Calculated properties

Compound & Case & Method & Remark & q_As (IAO, ground state) [e] \\
\hline
Al$_2$O$_3$/As-terminated In$_{0.5}$Ga$_{0.5}$As(001) & As atom (bonded to 2 Ga at 2.48 Å and 2 In at 2.63 to 2.70 Å; 3.6 Å from the defect's centre; 4.0 Å into the In0.5Ga0.5As from the interface) at O on As's site with added H (charge 0; 4.4 Å into the In0.5Ga0.5As from the interface) in a stack & DFT-HSE06 & one small model of the interface; the alloy is an ordered stand-in & -0.18 \\
epitaxial Al$_{0.25}$Ga$_{0.75}$As on GaAs(001) with no misfit strain relaxation & As atom (bonded to 1 Al at 2.45 Å and 3 Ga at 2.46 Å; 0.7 Å into the GaAs from the interface) in a stack & DFT-HSE06 & one small model of the interface; the alloy is an ordered stand-in & -0.14 \\
Al2O3 on As-terminated GaAs(001) & As atom (bonded to 2 Ga at 2.49 to 2.54 Å and 1 As at 2.53 Å; 0.8 Å into the GaAs from the interface) in a stack & DFT-HSE06 & one small model of the interface & -0.10 \\